DFT results

With DFT-r2SCAN, we obtain for N substituting for O (3-fold site) in InMn2GaO6 (R3) (1 in 24) a total magnetic moment per cell of 31 μ_B and a largest on-site spin moment of 4.096 μ_B.

Calculations on Cd₃HgZnS₅ (R3m) with r2SCAN+D3(BJ)-ATM yield a cell volume per atom of 24.0 Å³ per atom.

Calculations on TiCu₃ (P6₃/mmc) with DFT-PBEsol (remark: without LO-TO splitting) yield an ω_max(Γ) of 263 cm^-1.

With DFT-r2SCAN, we obtain for a neutral missing Se atom (next to 4 Co) in Co₅NiSe₈ (I4̄m2) (28-atom cell) (remark: doubtful) an avg. 1NN radial relaxation around the defect (+ outward, − inward) of 0.057 angstrom and a largest atomic shift in the host crystal of 0.118 angstrom.

With DFT-HSE06, we obtain for the (101) surface of rutile-type iridium(IV) oxide (7.7 Å film) a density of states within about 0.2 eV of the Fermi energy of 0.302 states/eV per atom.

With PET-OMat-S (machine-learned potential), we obtain for Fe₁₃In₃ (Amm2) a VRH shear modulus G of 46.19 GPa, a Hill Young's modulus E_H of 123.0 GPa, a Γ-point frequency of the computational cell's topmost phonon branch of 291.0 cm^-1, a polycrystalline Poisson's ratio ν (Hill average) of 0.332, an isotropic aggregate V_P of 4.696 km/s and a polycrystalline transverse sound velocity of 2.357 km/s.

Calculations on an ultrathin sheet of HgTeCl (P1̄) (1 layer) with PET-OMAD-S+D3(BJ) (machine-learned potential) yield an energy of cleavage of 0.60 J/m².

Calculations on the (110) surface of LaScGa2 (Fm-3m) (12.5 Å film) with r2SCAN+SOC (remark: doubtful: it includes the strain energy of another functional's geometry) yield a surface energy of 1.01 J/m².

With r2SCAN+SOC, we obtain for the (100) surface of ScHfTi2Sb2 (I4mm) (3.9 Å film) a density of states within about 0.2 eV of the Fermi energy of 1.557 states/eV per atom.

With DFT-PBEsol, we obtain for Bi substituting for Te in K2SnSeTe (P21/m) (25% Bi) (remark: doubtful) a total magnetic moment per cell of 0.485 μ_B and a largest on-site spin moment of 0.058 μ_B.

Calculations on MgCd₄S₃Te₂ (Cm) with DFT-r2SCAN yield a cell volume per atom of 28.8 Å³ per atom.

Calculations on a neutral missing Zn atom (site 2 of 3) in MgPd₆Zn₅ (Cmmm) (36-atom cell) with HSEsol yield a density of states within about 0.4 eV of the Fermi energy of 0.187 states/eV per atom.

Calculations on VTa₂NbC₄ (R3̄m) with PET-MAD-S 1.6 (machine-learned potential) (remark: without LO-TO splitting) yield an ω_max(Γ) of 659 cm^-1.

With r2SCAN+SOC, we obtain for the (101̄0) surface of Mg₂RhSi (P6₃/mmc) (10.8 Å film) an E_vac − E_F of 3.66 eV.

Calculations on VIrAl2 (Fm-3m) with DFT-r2SCAN yield a density of states within about 0.4 eV of the Fermi energy of 0.460 states/eV per atom, a spin polarisation of the electronic states near the Fermi level of 50.53 % and a largest on-site spin moment of 2.388 μ_B.

With MACE-MPA-0+D3(BJ) (machine-learned potential), we obtain for InAl₂P₃ (Cc) a cell volume per atom of 22.0 Å³ per atom.